DFT results

## bare cubic TaN(100), distorted, surface N atom (bonded to 4 Ta, and to Zr of the adsorbate; 0.2 Å above the adsorbate-free surface's top heavy atom) beside intact adsorbed Zr(NEtMe)4, coverage 0.65 per nm²
r2SCAN+rVV10 results
remark: the thin slab distorts; the surface is metastable, as it has a lower form
shortest N–Ta bond length: 2.10 Å
maximum bond distance r_max(N–Ta): 2.43 Å
distance from surface N to the bonded Zr atom of the adsorbate: 2.09 Å